Calculated properties

Q: What does a thermal average over PBEsol's bands (fitted to HSE06's) give for ottemannite Sn₂S₃?
A: The holes' conductivity mass on HSE06's bands is 0.938 mₑ.

Task: estimate the r2SCAN result for orthorhombic Ga₄GeO₇ [Pmn2₁].
Answer: electronic permittivity by r2SCAN 3.37

Task: estimate the r2SCAN+rVV10 result for the (010) surface plane of orthorhombic NbWSe₄ (niobium tungsten selenide) [Pmmn].
Answer: surface energy 0.21 J/m²

Task: estimate the r2SCAN result for cubic perovskite RbZnF₃.
Answer: bulk modulus 83 GPa

Q: What does r2SCAN give for orthorhombic Ca₃Zr₂O₇ (calcium zirconium oxide) [Cmc2₁]?
A: The volume is 13.5 Å³ per atom.

Q: What does r2SCAN+rVV10 give for monoclinic HfSe₃ (hafnium selenide) [P2₁/m]?
A: The energy of formation is -1.17 eV per atom.

Task: estimate the r2SCAN, with independent particles result for orthorhombic LiBaGe₂ (lithium barium germanide) [Pnma].
Answer: film's extinction coefficient k at 365 nm 2.12 and film's refractive index n at 365 nm 2.71

Task: estimate the r2SCAN result for orthorhombic Sc₃Se (scandium selenide) [Cmcm].
Answer: root-mean-square Fermi velocity 2.33 10⁵ m/s, plasma frequency along a 2.91 eV, plasma frequency along b 0.82 eV and plasma frequency along c 1.61 eV